Computed values

Task: estimate the r2SCAN+SOC result for a neutral Ca-on-Al antisite in rhombohedral Ca2PtAl3 in #166 (24-atom cell).
Answer: D(E) averaged from about 0.4 eV below to about 0.4 eV above EF 0.432 states/eV per atom

Task: estimate the DFT (LDA) result for tetragonal Nb8CN4 in #123.
Answer: D(E) averaged from about 0.4 eV below to about 0.4 eV above EF 0.590 states/eV per atom

Task: estimate the BEEF-vdW result for an Ag substitutional on Ir (site 1 of 2) in orthorhombic W2Ir3Co3 in #38 (1 in 12).
Answer: D(E) averaged from about 0.4 eV below to about 0.4 eV above EF 0.732 states/eV per atom, spin polarization P close to the Fermi level -4.99 %, total magnetization of the cell 7.61 μB and maximum spin magnetic moment on a single atom 1.001 μB

Task: estimate the WC result for a Cu substitutional on Ag in monoclinic AgBiF5 in #15 (1 in 4).
Answer: D(E) averaged from about 0.4 eV below to about 0.4 eV above EF 0.257 states/eV per atom, total magnetization of the cell 0.079 μB and maximum spin magnetic moment on a single atom 0.016 μB

Task: estimate the DFT-PBEsol result for a Sc substitutional on Hf in tetragonal HfAsP in #129 (1 in 8).
Answer: D(E) averaged from about 0.4 eV below to about 0.4 eV above EF 0.333 states/eV per atom

Task: estimate the SG4 result for monoclinic Ge2SiC in #6 (remark: doubtful: the average over energy may be far from the value at the Fermi level itself, and can even change the other way).
Answer: D(E) averaged from about 0.4 eV below to about 0.4 eV above EF 0.095 states/eV per atom

Q: What does DFT-PBEsol give for cubic Y6In2N in #225 (remark: doubtful)?
A: The D(E) averaged from about 0.4 eV below to about 0.4 eV above EF is 0.708 states/eV per atom.

Q: What does GAM give for an Ag substitutional on Cu (site 1 of 2) in tetragonal Au5Cu3 in #123 (16.7% Ag)?
A: The D(E) averaged from about 0.4 eV below to about 0.4 eV above EF is 0.278 states/eV per atom.

Q: What does r2SCAN+SOC give for the neutral Mg self-interstitial in orthorhombic MgSc2In in #47 (32-atom cell)?
A: The D(E) averaged from about 0.4 eV below to about 0.4 eV above EF is 0.789 states/eV per atom.

Task: estimate the DFT-PBEsol result for a neutral Ti interstitial in Ti5Ge2Sb in I4/mcm (32-atom cell) (remark: doubtful: it relaxed to a cell whose proportions differ from the given one's by over 8%).
Answer: D(E) averaged from about 0.4 eV below to about 0.4 eV above EF 0.902 states/eV per atom

Q: What does DFT-r2SCAN give for Sb substituting for S (next to 2 Ta and 1 Zr) in TaZrS4 in P2/m (1 in 16) (remark: doubtful: the average over energy may be far from the value at the Fermi level itself, and can even change the other way)?
A: The D(E) averaged from about 0.4 eV below to about 0.4 eV above EF is 0.321 states/eV per atom.

Q: What does MS-B86bl give for the neutral Se vacancy (site 5 of 8) in trigonal TaTi2SnSe8 in #156 (36-atom cell)?
A: The D(E) averaged from about 0.4 eV below to about 0.4 eV above EF is 0.309 states/eV per atom.